{"formula": "the gas-phase protolysis WOFI3 + HI → WOI4 + HF", "xc": "ωB97X-D3(BJ)", "change in entropy from reactants to products at 298 K and 1 bar [J/(mol K)]": -17.3, "zero-point energy correction to the reaction enthalpy [kJ mol⁻¹]": 5.7}
{"formula": "gas-phase reaction Ca(dmap)2 + H2O → Ca(OH)(dmap) + Hdmap", "case": "dmap: 1-dimethylamino-2-propoxo", "xc": "PBE0-D3(BJ)", "remark": "not checked against measurements", "ΔS(298 K, 1 bar) for the reaction [J/(mol K)]": 49}
{"formula": "homogeneous gas-phase step Rh(Me-amd)(CO)2 + O ⟶ Rh(CH3NC(CH3)NCH2)(CO)2 + OH, with Me-amd = N,N'-dimethylacetamidinate", "case": "Me-amd: N,N'-dimethylacetamidinate", "xc": "ωB97X-D3(BJ)", "change in entropy from reactants to products at 298 K and 1 bar [J/(mol K)]": 16.1, "zero-point energy correction to the reaction enthalpy [kJ mol⁻¹]": -10.5}
{"formula": "the gas-phase ligand exchange WO2(CH3)Cl + Al(CH3)3 → WO2(CH3)2 + Al(CH3)2Cl", "xc": "ωB97X-D3(BJ)", "change in entropy from reactants to products at 298 K and 1 bar [J/(mol K)]": 2.9, "zero-point energy correction to the reaction enthalpy [kJ mol⁻¹]": 0.4}